cubic BAs [F-43m, no. 216], Si-on-B substitution paired with a H interstitial, q = 0, C3v
functional: PBEsol at r2SCAN's lattice
H–Si bond length at the defect (64-site supercell, single k-point): 1.562 Å